DFT-r2SCAN predicts that SnGeSi (P3m1) ((0001) plane strained biaxially by -2%) has an E_strained − E_unstrained of 9.997 meV per atom, a mean in-plane normal stress in the tension-positive convention of -3.236 GPa and a N(E) within ~0.2 eV of EF of 0.022 states/eV per atom.

DFT-r2SCAN predicts that wolframite-type TaScO₄ (P2/c) (uniaxial strain ε = -2% along [010]) has an E_strained − E_unstrained of 2.600 meV per atom and a uniaxial stress σ (positive in tension) of -3.571 GPa.

DFT-PBEsol gives Ca4H6BrCl (C2/m) (+0.75% biaxial strain in the (010) plane) an E_strained − E_unstrained of 0.443 meV per atom and a mean in-plane normal stress in the tension-positive convention of 0.666 GPa.

r2SCAN+D3(BJ) predicts that intermetallic LaAuSn (P6₃mc) ((0001) plane strained biaxially by -1%) has an E_strained − E_unstrained of 2.307 meV per atom and a mean in-plane normal stress in the tension-positive convention of -1.499 GPa.

DFT-r2SCAN gives Sc5C3N (P63mc) (+4.5% shear strain between [0001] and [1-100]) an E_strained − E_unstrained of 4.597 meV per atom and a σ_shear of 2.144 GPa.

PET-OMat-S (machine-learned potential) predicts that intermetallic Pd₂In₃ (P3̄m1) (uniaxial strain ε = -1% along [112̄0]) has an E_strained − E_unstrained of 0.496 meV per atom and a uniaxial stress σ (positive in tension) of -0.757 GPa.

PBEsol+D3 predicts that SiC (Cmmm) (strained +6.75% in shear between [010] and [100]) has an E_strained − E_unstrained of 2.332 meV per atom and a σ_shear of 0.828 GPa.

WC predicts that 2H-AlCuO₂ (P6₃/mmc) ((112̄0) plane strained biaxially by -2.4%) has an E_strained − E_unstrained of 18.53 meV per atom and a mean in-plane normal stress in the tension-positive convention of -12.78 GPa.